Computed values

Crystal & Symmetry & Theory & Remark & Result \\
\hline
ZnNiYbSi2 & I-4m2 & r²SCAN & - & net magnetization 0.00 μB per atom \\
PdLaGe2 & Cmcm & r²SCAN & - & net magnetization 0.00 μB per atom \\
ordered Ga0.5Al0.5N & P3m1 & HSE & - & calculated VBM–CBM gap 4.25 eV \\
Ga3Ni3Sc3H2 & P-62m & r²SCAN & - & ρ_calc 6.10 g cm⁻³; decomposition energy ΔE_d (compound minus competing phases) 0 meV/atom; E_coh 4.23 eV per atom; electronic density of states at the Fermi level N(E_F) 0.57 per eV per atom \\
EuTe2 & I4/mmm & r2SCAN+rVV10 & the magnetic order is undecided & maximum local magnetic moment 6.67 μB; saturation magnetization 0.81 T; absolute spin polarisation at the Fermi level 76 %; energy by which FM order is favored over the best competing order 1 meV per magnetic atom \\
LiLaSnAs & P4/nmm & r²SCAN & - & ΔE_f -1.01 eV per atom \\
Sr2CaH6 & P-3m1 & HSE & - & calculated lowest direct bandgap 3.81 eV \\
Na2SnBi & P4/mmm & r2SCAN+rVV10 & - & ρ_calc 5.82 g cm⁻³; decomposition energy ΔE_d (compound minus competing phases) 56 meV/atom; E_coh 2.36 eV per atom; electronic density of states at the Fermi level N(E_F) 0.37 per eV per atom \\